Computed values

Q: What does r²SCAN+U give for Nb3V5O20 [P1, No. 1]?
A: The optical dielectric constant is 4.91, the min. optical phonon freq. is 53 cm^-1, the ω_max(Γ) with LO–TO splitting is 1032 cm^-1, the highest principal index of refraction is 2.35 and the largest principal Born effective charge of V is 9.50 e.

Task: estimate the r²SCAN result for Mg4BeSi10O25 [Cmme, No. 67].
Answer: optical dielectric constant 2.23, wavenumber of the lowest optical phonon at the Γ point -28 cm^-1 and ω_max(Γ) with LO–TO splitting 1253 cm^-1

Task: estimate the r²SCAN result for Si2C5 [Pna2_1, No. 33].
Answer: optical dielectric constant 13.30, wavenumber of the lowest optical phonon at the Γ point 116 cm^-1, ω_max(Γ) with LO–TO splitting 1842 cm^-1 and average polar-mode frequency ⟨ω⟩ 207 cm^-1

Q: What does r²SCANh give for ordered Ba0.5Sr0.5ZrSe0.5S2.5 [Pmc2_1, No. 26]?
A: The optical dielectric constant is 7.64, the wavenumber of the lowest optical phonon at the Γ point is 45 cm^-1 and the ω_max(Γ) with LO–TO splitting is 405 cm^-1.

Task: estimate the r²SCANh result for lead(II) titanate (PbTiO3) [R3m, No. 160].
Answer: optical dielectric constant 6.21, wavenumber of the lowest optical phonon at the Γ point 56 cm^-1 and ω_max(Γ) with LO–TO splitting 727 cm^-1
Measurements on PbTiO3 (P4mm) find an electronic permittivity of 7 (300 K).

Task: estimate the HSE06+D3 result for Li2Sn2Te3 [R-3m, No. 166].
Answer: optical dielectric constant 15.79, wavenumber of the lowest optical phonon at the Γ point 48 cm^-1 and ω_max(Γ) with LO–TO splitting 356 cm^-1

Q: What does r²SCAN give for Mg2GaAlO5 [Ima2, No. 46]?
A: The optical dielectric constant is 3.25, the wavenumber of the lowest optical phonon at the Γ point is -167 cm^-1 and the ω_max(Γ) with LO–TO splitting is 822 cm^-1.

Task: estimate the r²SCAN result for Ruddlesden-Popper Sr3Hf2O7 [Cmc2_1, No. 36].
Answer: optical dielectric constant 3.87, wavenumber of the lowest optical phonon at the Γ point 71 cm^-1 and ω_max(Γ) with LO–TO splitting 808 cm^-1